Calculated properties

compound	symmetry	theory	result
La3RhIn3Ge2	No. 189	r²SCAN	ħω_p 2.36 eV; root-mean-square Fermi velocity 3.99 ×10⁵ m/s; product of electrical resistivity ρ and carrier mean free path λ 38.0 ×10⁻¹⁶ Ω m²; lowest plasma frequency ωp 2.03 eV; plasma frequency along the direction where it is highest 2.90 eV; resistivity × MFP along the best axis 23.2 ×10⁻¹⁶ Ω m²
PaO2	Fm-3m	r²SCAN	bulk modulus B0 220 GPa
Ba2GeF8	No. 12	HSE06	calculated smallest direct band-gap energy Eg,dir 8.50 eV; calculated fundamental gap including spin–orbit effects 8.50 eV
CsLiSeCl6	No. 149	r2SCAN+rVV10 shifted to the HSE06 gap	ordinary-ray index of refraction at a wavelength of 589 nm 2.08; RI at 589 nm (along c) 2.06